amorphous InGaZnO4 of low density (5.53 g/cm³), O atom (bonded to 2 In and 1 Ga at 1.86 to 2.10 Å) (the higher in coupling of 2 such), defect-free, quenched sample 7 by r2SCAN with semicore states (remark: such values missed their lab check; a learned potential made the glass) → ¹⁷O C_Q 6.66 MHz